DFT results

| Formula | Space group | System | Method | Result |
|---|---|---|---|---|
| Mo₃Se₄ | R3̄ | - | r²SCAN | net magnetic moment μ 0.00 μB/atom |
| LuWN2 | Pnma | (102) surface | r2SCAN+rVV10 | work function φ 2.93 eV |
| Sc2ZrAg | Fm-3m | - | LDA | E_f 0.07 eV/atom |
| RaV13O18 | P1 | - | r2SCAN+U | maximum local moment m_max 1.89 μB; Js 0.00 T; magnetic energy difference ΔE = E_other − EFM (lowest-energy other order) -122 meV per magnetic atom |
| Al₂GeS | I4̄2d | - | r²SCAN | calculated bandgap energy 1.48 eV |
| KCu2NbSe4 | Ama2 | - | phonons at Γ and the response to a field (r2SCAN) | static permittivity entered in the AMSET transport calculation 12.4; polar phonon effective energy ħω_eff 10 meV |
| ZrNF | P21/c | - | HSE06 | κph at 300 K along the most thermally conductive direction, from the BTE at the HSE06 level 8.04 W m⁻¹ K⁻¹ |
| TaSe | R3̄m | - | PBEsol | smallest principal value of the phonon-limited resistivity tensor at 300 K 63.62 μΩ cm; electrical resistivity anisotropy ratio (max/min) 11.30; ρph(77 K) from Ziman's resistivity formula 16.28 μΩ cm; temperature coefficient of resistivity (TCR) due to electron-phonon scattering at 300 K 0.355 % per K; electron momentum relaxation time at 300 K (Drude model) 11.1 fs; unscreened plasma energy ħω_p calculated with the PBEsol functional 2.20 eV |